Calculated properties

| compound | space group | method | remark | m$_{e}$* [m₀] |
|---|---|---|---|---|
| Pb$_{4}$Cd$_{2}$Se$_{3}$Te$_{3}$ | Cm | GGA-PBEsol | doubtful | 0.19 |
| Cd$_{2}$Zn$_{3}$SSe$_{4}$ | R3m | vdW-DF2 | - | 0.09 |
| VAsO$_{5}$ | P4/nmm | r2SCAN+D3(BJ) | doubtful: two programs disagree under rVV10 | 3.15 |
| Rb2Li2GeO4 | C2/m | r²SCAN | - | 0.42 |